{"compound": "bare amorphous InGaZnO4 substrate", "system": "surface O atom (bonded to Ga, Zn and In; 2.1 Å below the surface's top heavy atom)", "method": "HSE06 ΔSCF on r2SCAN+rVV10 geometries", "remark": "its lab check passed, but had no case like this; one small patch, and a learned potential made the glass", "O 1s CEBE (vs. vacuum, calibrated to one measured line) [eV]": 536.52, "ΔBE(O 1s) vs. the substrate peak [eV]": 0.48}
{"compound": "Si3N4", "system": "Si PKA, structure: β-Si3N4, coordination: 4 N, cell: 182 atoms, temperature: 0 K, knock-on direction: [-0.11 -0.13 0.24 1], angle from direction to a bonded neighbor: 23°, impact parameter: 0.7 Å to N 1.6 Å ahead, recoil energy: 56.3 eV, one trajectory", "method": "r2SCAN molecular dynamics", "primary knock-on atom (PKA) kinetic energy Ek at a simulation time of 36.29 fs [eV]": 1.72, "primary knock-on atom (PKA) kinetic energy Ek at a simulation time of 54.89 fs [eV]": 1.60, "primary knock-on atom (PKA) kinetic energy Ek at a simulation time of 83.69 fs [eV]": 4.22, "primary knock-on atom (PKA) kinetic energy Ek at a simulation time of 123.56 fs [eV]": 0.03, "primary knock-on atom (PKA) kinetic energy Ek at a simulation time of 184.13 fs [eV]": 0.17, "primary knock-on atom (PKA) kinetic energy Ek at a simulation time of 275.3 fs [eV]": 0.05}
{"compound": "CH2CHCHCO on the (211) surface of rhodium", "method": "rev-vdW-DF2", "remark": "this method missed its lab check on binding energies", "ΔG_ads (harmonic approximation, 200 °C, 10 Pa) [eV]": -1.70, "ΔG_ads (harmonic approximation, 300 °C, 10 Pa) [eV]": -1.39, "ΔG_ads (harmonic approximation, 400 °C, 10 Pa) [eV]": -1.09}
{"compound": "LuPd2Ge", "space_group": "Pnma", "system": "r2SCAN structure, axes c < b < a", "method": "HSE06 + Boltzmann transport with a constant mean free path", "remark": "the same calculation in r2SCAN missed its lab check", "ordinary RH (B ∥ a, B → 0, 295 K) [×10⁻¹⁰ m³/C]": -1.33, "weak-field ordinary Hall coefficient at 295 K with the magnetic field along the b axis [×10⁻¹⁰ m³/C]": -3.26, "low-field ordinary Hall coefficient RH at 295 K for B ∥ c [×10⁻¹⁰ m³/C]": -13.1, "direction-averaged initial slope dρ_H/dB of the ordinary Hall resistivity at 295 K (negative if electron-like) [×10⁻¹⁰ m³/C]": -5.89}
{"compound": "gaseous AuCl(PMe3)", "system": "name: chloro(trimethylphosphine)gold", "method": "r2SCAN-D4//ωB97X-D3(BJ)", "remark": "not checked against measurements; the ion is at best metastable; a dipole-bound anion wouldn't show in this basis", "AEA to a weakly bound anionic complex of fragments [eV]": -0.64}
{"compound": "TaCl5 adsorbed on N-terminated ε-TaN(10-11)", "method": "rev-vdW-DF2", "remark": "this method missed its lab check", "adsorption energy (negative values indicate binding) [eV]": -4.15, "energy of formation from Ta(s), HCl(g) and H2(g) [eV]": -8.12}
{"compound": "Ni(acac)2 adsorbed on Si-terminated NiSi2(111)", "system": "acac: acetylacetonate", "method": "RPBE//rev-vdW-DF2", "remark": "the same calculation in rev-vdW-DF2 missed its lab check", "adsorption energy (negative values indicate binding) [eV]": 0.11, "E_f (vs. Ni(s), CH4(g), H2O(g), H2(g)) [eV]": 12.96}
{"compound": "freestanding HfO2 membrane with (100) faces and 8 cation layers, derived from the tetragonal P42/nmc polymorph", "system": "hkl in the 3.6 × 3.6 × 5.2 Å cell setting, 3 HF/37 Å² adsorbed on each face", "method": "r2SCAN+rVV10", "remark": "not checked against measurements; it may have no barrier to the lower form; rough, as the bare film leaves this phase; only metastable", "average adsorption energy E_ads per HF molecule, referenced to the clean slab (negative if favourable) [eV]": -1.818}